DFT results

- an N vacancy near the interface of Si3N4 on the polar faces of Al0.25Ga0.75N, 2.3 Å into the amorphous Si3N4 from interface 2, the N face, (000-1), of Al0.25Ga0.75N against Si3N4, at a site bonded to 3 Si: HSE (remark: one site in one model; a metastable level; the glass itself may hold the carrier; a nearby site is lower; a lower state of another sort isn't counted; the defect moves or rebonds away from this site; this method missed its lab check) vertical level above valence band of Al0.25Ga0.75N (charge 0 to +1) 1.74 eV, relaxation energy after the vertical transition (charge 0 to +1) 1.31 eV, mass-weighted displacement ΔQ between the charge states (+1/0) 3.1 amu^½ Å